LAK on r2SCAN geometries run on InGaZnO4 quenched into the amorphous state at 270 K ps⁻¹, O atom (neighbours Ga at 1.83 Å (which has 4 O), Ga at 1.85 Å (4 O), Zn at 1.98 Å (5 O); 3.2 Å from the defect) at an O vacancy holding one H (charge +1; as H on metal; the missing O was bonded to 2 In and 2 Zn; nearest metals Zn at 2.0 Å, Zn at 2.0 Å, In at 2.1 Å, Zn at 3.2 Å and Ga at 3.3 Å) (remark: such values missed their lab check; a learned potential made the glass; includes a lasting rearrangement of the glass) finished: electric quadrupole coupling constant C_Q of the O-17 nucleus = 4.03 MHz, asymmetry ηQ of the quadrupole coupling tensor = 0.70